First-principles data

Within LAK on r²SCAN geometries, an O atom (bonded to 1 In and 2 Ga; 1.96 Å from the defect) at an O vacancy holding two H (charge +2; as one H on metal and a hydroxyl; the missing O was bonded to 1 In and 2 Ga; nearest metals Ga at 1.9 Å, Ga at 2.1 Å, In at 2.3 Å, Zn at 2.9 Å and Zn at 3.1 Å) in amorphous form of InGaZnO<sub>4</sub> (remark: such values missed their lab check; a learned potential made the glass; includes a lasting rearrangement of the glass) is found to have a quadrupole coupling C_Q of ¹⁷O of 4.88 MHz.